DFT results

When a neutral Y vacancy (7-fold site) in Sc4Y2O9 (R3) (60-atom cell) is calculated with r²SCAN, the mean outward shift of the defect site's first shell of neighbours is 0.239 Å and the largest shift of a host atom is 0.709 Å.
We ran GGA-PBE on an AlGa4Sb5(1 0 0) slab (Imm2, No. 44) (film thickness 8.8 Å) and found that its mean distance to the nearest neighbour is 2.676 Å, its distance between the film's outermost nuclei is 7.210 Å and its shortest distance between two atoms is 2.664 Å.
When TiCs2PCl (P-6m2, No. 187) is calculated with WC, the computed band gap is 0.00 eV.
When a (100) film of TaTiSi2 (about 7 Å thick (on the ordered crystal's own axes)) is calculated with GGA-PBEsol, the density of states within about 0.2 eV of the Fermi level is 0.721 states/eV per atom.
We ran GGA-PBEsol on a neutral vacant Se site (Va_Se) in a sheet of Zr3S4Se2 (27-atom supercell) (remark: doubtful) and found that its net spin moment of the cell is 0.495 μB and its largest spin moment on one atom is 0.035 μB.
When neutral interstitial Zn (Zn_i) in ZnCdO2 (P3m1, No. 156) (36-atom supercell) is calculated with GGA-PBE, the largest shift of a host atom is 0.271 Å.
When Al3InGaAs5 (Pm) is calculated with PET-OMAD-S+D3(BJ) (machine-learned potential), the bulk modulus is 69 GPa.
When the (001) surface of TaVO5 (P21/m) (12.4 Å film) is calculated with r²SCAN, the computed band gap is 0.76 eV.